With r²SCAN, we obtain for NaY12Zr2MoO24 [R-3] a volume of 14 Å³ per atom.
With r2SCAN+U, we obtain for NiHf(BO3)2 [P2/c] a volume of 10 Å³ per atom.